{"formula": "HfSn3Se6S2", "case": "sheet, -0.75% biaxial strain in its plane", "xc": "PBE0@PBE", "calculated band gap [eV]": 1.6}
{"formula": "tetragonal SbAlO3", "sg": "P4mm", "xc": "DFT (LDA)", "calculated band gap [eV]": 1.0}
{"formula": "rhombohedral CdZnSeTe", "sg": "R3m", "xc": "hybrid DFT (HSE06)", "calculated band gap [eV]": 1.7}
{"formula": "MgO", "sg": "Fm-3m", "case": "-0.8% uniaxial strain along [111]", "xc": "PBE0@PBE", "calculated band gap [eV]": 7.6, "measured": "unstrained MgO (Fm-3m): band gap = 7.7 eV (approximate)"}
{"formula": "monoclinic IrNi3GeSi3", "sg": "Pm", "xc": "DFT (r2SCAN)", "calculated band gap [eV]": 0.0}
{"formula": "trigonal GeSnSi2O8", "sg": "P3", "xc": "HSE06@PBE", "calculated band gap [eV]": 4.6}
{"formula": "tetragonal Bi2RuFeO6", "sg": "P4/mmm", "case": "pressure: 8 GPa", "xc": "HSEsol", "calculated band gap [eV]": 0.0}
{"formula": "orthorhombic Nb2O5", "sg": "Pmmn", "case": "-2% [001] uniaxial strain", "xc": "AM05", "calculated band gap [eV]": 2.0, "measured": "unstrained Nb2O5 (phase not stated): band gap = 3.4 eV (approximate)"}